Q: What does GGA-PBEsol give for Ti₅Rh₄Al [#123]?
A: The density of states within about 0.2 eV of the Fermi energy is 1.154 states/eV per atom.

Task: estimate the rSCAN result for ZnZrIrNi [#216].
Answer: density of states within about 0.2 eV of the Fermi energy 0.616 states/eV per atom and mean Fermi speed 4.462 10⁵ m/s

Task: estimate the GGA-PBEsol result for Mg₆IrCu₂ [#164].
Answer: density of states within about 0.2 eV of the Fermi energy 0.376 states/eV per atom

Task: estimate the GGA-PBEsol result for LaPtAs [#187].
Answer: density of states within about 0.2 eV of the Fermi energy 0.383 states/eV per atom, mean Fermi speed 3.543 10⁵ m/s, Voigt–Reuss–Hill shear modulus 43.45 GPa, Hill-averaged Young's modulus 115.5 GPa, stiffness matrix element C11 207.5 GPa and stiffness matrix element C12 130.8 GPa

Q: What does r²SCAN give for Ti₃Zn₂Al [#123]?
A: The density of states within about 0.2 eV of the Fermi energy is 0.934 states/eV per atom, the Drude plasma energy ħω_p averaged over directions is 4.046 eV, the in-plane Drude plasma frequency is 4.397 eV, the Drude plasma frequency for light polarized along c is 3.232 eV, the ρ × λ (directional average) is 10.40 10⁻¹⁶ Ω m² and the ρ0λ within the basal plane is 8.471 10⁻¹⁶ Ω m².

Q: What does SOGGA give for ScSbTe [P4/nmm]?
A: The density of states within about 0.2 eV of the Fermi energy is 0.409 states/eV per atom.

Task: estimate the WC result for YRuSi [#187].
Answer: density of states within about 0.2 eV of the Fermi energy 0.769 states/eV per atom and mean Fermi speed 3.620 10⁵ m/s

Q: What does MN12-SX give for AuAg₂Zn [#123]?
A: The density of states within about 0.2 eV of the Fermi energy is 0.232 states/eV per atom and the mean Fermi speed is 13.60 10⁵ m/s.

Task: estimate the GGA-PBEsol result for CaScAu2Ga2 [P-3m1] (at 4 GPa).
Answer: density of states within about 0.2 eV of the Fermi energy 0.388 states/eV per atom

Task: estimate the HSE result for YPdAu4 [R3m] (remark: doubtful: the average over energy may be far from the value at the Fermi level itself, and can even change the other way).
Answer: density of states within about 0.2 eV of the Fermi energy 0.426 states/eV per atom

Task: estimate the rVV10 result for CaZn₂Ga₄ [#139].
Answer: density of states within about 0.2 eV of the Fermi energy 0.295 states/eV per atom

Q: What does HSE give for TaNbCN [#44]?
A: The density of states within about 0.2 eV of the Fermi energy is 0.500 states/eV per atom and the mean Fermi speed is 3.483 10⁵ m/s.

Task: estimate the r2SCAN-L result for VAl₂ [#65].
Answer: density of states within about 0.2 eV of the Fermi energy 0.672 states/eV per atom

Task: estimate the GGA-PBEsol result for Pd2AgZn [Fm-3m].
Answer: density of states within about 0.2 eV of the Fermi energy 0.190 states/eV per atom and mean Fermi speed 9.408 10⁵ m/s

Q: What does r²SCAN give for antiperovskite Sc₃InN (-3% uniaxial strain along [111])?
A: The density of states within about 0.2 eV of the Fermi energy is 0.464 states/eV per atom, the E(ε) − E(0) is 11.15 meV atom⁻¹ and the σ_uniaxial (tensile > 0) is -6.860 GPa.

Q: What does HSE give for InGe₂Te₃ [#164]?
A: The density of states within about 0.2 eV of the Fermi energy is 0.267 states/eV per atom.

Q: What does r²SCAN give for MnGa [#63]?
A: The density of states within about 0.2 eV of the Fermi energy is 0.537 states/eV per atom, the mean Fermi speed is 5.200 10⁵ m/s, the spin polarization around the Fermi energy is -46.81 % and the maximum local spin moment is 3.564 μ_B.

Task: estimate the LDA+SOC result for B2 PdIn (+1.5% uniaxial strain along [111]).
Answer: density of states within about 0.2 eV of the Fermi energy 0.344 states/eV per atom, mean Fermi speed 10.06 10⁵ m/s, E(ε) − E(0) 1.591 meV atom⁻¹ and σ_uniaxial (tensile > 0) 2.212 GPa

Q: What does r2SCAN+rVV10 give for ZrWSe₄ [#10]?
A: The density of states within about 0.2 eV of the Fermi energy is 0.524 states/eV per atom, the Voigt–Reuss–Hill shear modulus is 29.16 GPa, the Hill-averaged Young's modulus is 70.51 GPa and the ν (Hill average) is 0.209.

Task: estimate the DFT-LDA result for CGe2Si2 [Imm2].
Answer: density of states within about 0.2 eV of the Fermi energy 0.070 states/eV per atom

Task: estimate the GGA-PBEsol result for Ba2YS3 [P-3m1].
Answer: density of states within about 0.2 eV of the Fermi energy 0.285 states/eV per atom, Voigt–Reuss–Hill shear modulus 35.16 GPa, Hill-averaged Young's modulus 88.66 GPa, stiffness matrix element C11 100.6 GPa, stiffness matrix element C12 30.95 GPa and stiffness matrix element C13 47.50 GPa

Q: What does r²SCAN give for NbRu₂Ga [#225] (on the lattice of VRu2Ga)?
A: The density of states within about 0.2 eV of the Fermi energy is 0.053 states/eV per atom.

Task: estimate the r²SCAN result for TiNbGeC [#187].
Answer: density of states within about 0.2 eV of the Fermi energy 0.581 states/eV per atom

Q: What does HSE give for Mn₃Ga₂Al [#65] (+1.5% shear strain between [010] and [001])?
A: The density of states within about 0.2 eV of the Fermi energy is 0.352 states/eV per atom, the spin polarization around the Fermi energy is -18.91 % and the maximum local spin moment is 4.277 μ_B.

Task: estimate the r²SCAN result for VWCr₂ [#225].
Answer: density of states within about 0.2 eV of the Fermi energy 0.544 states/eV per atom, mean Fermi speed 5.171 10⁵ m/s, Voigt–Reuss–Hill shear modulus 115.0 GPa, Hill-averaged Young's modulus 302.5 GPa, stiffness matrix element C11 499.8 GPa and stiffness matrix element C12 158.8 GPa

Q: What does r²SCAN give for Hf3TaN4 [Pmm2] (+2.25% uniaxial strain along [100], other dimensions held)?
A: The density of states within about 0.2 eV of the Fermi energy is 0.309 states/eV per atom, the E(ε) − E(0) is 9.922 meV atom⁻¹ and the σ_uniaxial (tensile > 0) is 12.08 GPa.

Task: estimate the DFT-LDA result for Pt₅PdGe₂Si [#38].
Answer: density of states within about 0.2 eV of the Fermi energy 0.217 states/eV per atom

Task: estimate the DFT-LDA result for SnGe₂C [#160] (at 6 GPa).
Answer: density of states within about 0.2 eV of the Fermi energy 0.052 states/eV per atom

Task: estimate the r²SCAN result for BaSr [Pmmn].
Answer: density of states within about 0.2 eV of the Fermi energy 1.433 states/eV per atom, mean Fermi speed 2.099 10⁵ m/s, Drude plasma energy ħω_p averaged over directions 1.747 eV and ρ × λ (directional average) 40.97 10⁻¹⁶ Ω m²

Task: estimate the N12-SX result for Y₂InGa [#38].
Answer: density of states within about 0.2 eV of the Fermi energy 0.643 states/eV per atom

Q: What does GGA-PBEsol give for WPt2Cu [P4/mmm] (-1.5% biaxial strain in the (100) plane)?
A: The density of states within about 0.2 eV of the Fermi energy is 0.445 states/eV per atom, the mean Fermi speed is 5.491 10⁵ m/s, the E(ε) − E(0) is 9.286 meV atom⁻¹ and the average in-plane normal stress (+ tensile, − compressive) is -7.243 GPa.

Q: What does rSCAN give for Ag₂CuAl [#44] (on the lattice of Ag2CuIn)?
A: The density of states within about 0.2 eV of the Fermi energy is 0.298 states/eV per atom and the mean Fermi speed is 11.85 10⁵ m/s.